crystal  system  method  remark  optical dielectric constant along the a axis  b-axis optical permittivity  high-frequency dielectric constant along c
LaScO₃ with the perovskite structure  (110) epilayer, +2% equibiaxial strain, Pnma, pseudocubic axes chosen so that a ≤ b  PBEsol on r2SCAN+rVV10 geometries  this method missed its lab check  5.12  5.12  4.97
TiO₂:Sc (anatase, 3 Sc_Ti and 1 Sc_int in 16 formula units)  lowest in energy of the arrangements tried, cell shape and volume relaxed, space group P1, parent anatase cell axes with a ≤ b  DFT-LDA  the same calculation in PBEsol on the r2SCAN+rVV10 structure missed its lab check  6.27  5.99  5.68
layered Ruddlesden-Popper perovskite Sr₂TiO₄  (001) film, 0% epitaxial strain, I4/mmm phase, ideal RP cell axes, a ≤ b  GGA-PBEsol  the same calculation in PBEsol on the r2SCAN+rVV10 structure missed its lab check  5.13  5.13  4.83
perovskite SrTiO3  (001) film at 0% biaxial strain, space group Cc, pseudocubic axes a ≤ b  PBEsol on r2SCAN+rVV10 geometries  this method missed its lab check; its symmetry isn't settled  6.21  6.21  6.22
perovskite CaTiO3 with 1 La for Ca and 1 N for O in 8 formula units  lowest arrangement found, stress-free, space group P1, pseudocubic axes a ≤ b ≤ c  PBEsol on r2SCAN+rVV10 geometries  this method missed its lab check  6.33  6.33  6.69
gallium-doped TiO₂ anatase with interstitial hydrogen (1 Ga in place of Ti and 1 H_int in 8 formula units)  lowest in energy of the arrangements tried, cell shape and volume relaxed, space group P1, parent anatase cell axes with a ≤ b  DFT-LDA  the same calculation in PBEsol on the r2SCAN+rVV10 structure missed its lab check  6.57  6.30  5.77
layered Ruddlesden-Popper perovskite Ba₂HfO₄  (001) film, +2% epitaxial strain, P42/ncm phase, ideal RP cell axes, a ≤ b  DFT-LDA  the same calculation in PBEsol on the r2SCAN+rVV10 structure missed its lab check; functionals give different space groups  4.38  4.38  4.55
SrTiO₃ (perovskite, 4 f.u. cell, 1 Ba in place of Sr)  (111) film at +2% biaxial strain, space group Pm, pseudocubic axes a ≤ b ≤ c  DFT-LDA  the same calculation in PBEsol on the r2SCAN+rVV10 structure missed its lab check; for one orientation of the dopants; its symmetry isn't settled  6.00  6.06  6.06
rutile TiO₂ supercell (8 formula units) with 1 In and 1 P substituting for Ti atoms  minimum-energy configuration among those examined, no residual stress, sp. gr. Cm, rutile parent-cell axes (a ≤ b)  DFT-LDA  the same calculation in PBEsol on the r2SCAN+rVV10 structure missed its lab check  6.08  6.08  7.35
perovskite-phase SrTiO₃ with La occupying 6 of the Sr sites and Al occupying 6 of the Ti sites in 8 formula units  one quasi-random cell, stress-free, space group Ama2, pseudocubic axes a ≤ b ≤ c  PBEsol on r2SCAN+rVV10 geometries  this method missed its lab check  5.05  5.01  5.01
Ge-substituted rutile TiO₂ (3 Ge_Ti per 8-f.u. cell)  one quasi-random cell, stress-free, space group C2/m, the ideal rutile cell's axes a ≤ b  GGA-PBEsol  the same calculation in PBEsol on the r2SCAN+rVV10 structure missed its lab check  5.98  5.98  7.05
LaAlO₃ with the perovskite structure  (001)-oriented film under -1% biaxial strain, space group I4/mcm, pseudocubic setting with a ≤ b  GGA-PBEsol  the same calculation in PBEsol on the r2SCAN+rVV10 structure missed its lab check  4.72  4.72  4.89
perovskite CdTiO3  stress-free, space group Pna21, pseudocubic axes a ≤ b ≤ c  DFT-LDA  the same calculation in PBEsol on the r2SCAN+rVV10 structure missed its lab check  7.27  7.27  7.04
(110) superlattice composed of the perovskites SrTiO₃ and LaAlO₃  1 and 1 cation planes in turn, stress-free, space group Pmma, pseudocubic axes a ≤ b  GGA-PBEsol  the same calculation in PBEsol on the r2SCAN+rVV10 structure missed its lab check; its symmetry isn't settled  5.23  5.23  5.34
perovskite SrSnO3  (001) film at -2% biaxial strain, space group P21/m, pseudocubic axes a ≤ b  GGA-PBEsol  the same calculation in PBEsol on the r2SCAN+rVV10 structure missed its lab check  4.38  4.37  4.46
SrTiO₃ with the perovskite structure  (001) film clamped to the lattice of SrRuO3, space group Cc, pseudocubic axes a ≤ b  PBEsol on r2SCAN+rVV10 geometries  this method missed its lab check; its symmetry isn't settled  6.15  6.14  6.27
TiO₂ (rutile)  (111) film, +2% epitaxial strain, C2 phase, parent rutile axes a ≤ b  PBEsol on r2SCAN+rVV10 geometries  this method missed its lab check; functionals give different space groups  7.00  7.00  8.70
TiO₂ (rutile)  (100) film strained 50% of the way to the lattice of RhO2, space group Pnnm, the ideal rutile cell's axes  DFT-LDA  the same calculation in PBEsol on the r2SCAN+rVV10 structure missed its lab check  7.70  7.62  8.91
(La, Na) co-doped SrTiO₃ perovskite (1 La and 1 Na on Sr sites per 8 f.u.)  lowest-energy config. found, stress = 0, SG C2, pseudocubic a ≤ b ≤ c  PBEsol on r2SCAN+rVV10 geometries  this method missed its lab check  6.31  6.31  6.30
LaErO₃ with the perovskite structure  Pnma, stress-free, axes apc ≤ bpc ≤ cpc  GGA-PBEsol  the same calculation in PBEsol on the r2SCAN+rVV10 structure missed its lab check  4.74  4.74  4.50
SrTiO₃ (perovskite, 4 f.u. cell, 1 Zr in place of Ti)  P1 film in (110) orientation, strained -2% along both in-plane directions, a ≤ b in the pseudocubic basis  GGA-PBEsol  the same calculation in PBEsol on the r2SCAN+rVV10 structure missed its lab check; for one orientation of the dopants  5.60  5.62  5.71
KTaO₃ with the perovskite structure  (001)-oriented film under -2% biaxial strain, space group P4mm, pseudocubic setting with a ≤ b  DFT-LDA  the same calculation in PBEsol on the r2SCAN+rVV10 structure missed its lab check  5.34  5.34  5.01
MgO:Be (rock salt, 5 Be_Mg in 16 f.u.)  lowest-energy config. found, stress = 0, SG P1, pseudocubic a ≤ b ≤ c  DFT-LDA  the same calculation in PBEsol on the r2SCAN+rVV10 structure missed its lab check; the rock-salt cell is probably only metastable  3.13  3.14  3.12
aluminum-doped TiO₂ anatase (2 Al in place of titanium and 1 vacant oxygen site in 8 formula units)  lowest arrangement found, (101) film at +2% biaxial strain, space group P-1, the ideal anatase cell's axes  PBEsol on r2SCAN+rVV10 geometries  this method missed its lab check; for one orientation of the dopants  5.62  5.50  5.52